Computed values

Compound; System; Functional; Remark; Deformation energy of the surface [eV]; Deformation energy of the adsorbate [eV]; Interaction energy of the deformed adsorbate and surface [eV]; Nonlocal dispersion term of the adsorption energy [eV]
SiMe3(NHSiMe3) adsorbed on TiN(111), with a full layer of O in the places of the next N; coverage 0.68 per nm², intact; r2SCAN+rVV10; "an idealized termination; a bond of the surface opens"; 1.51; 0.57; -3.21; -0.54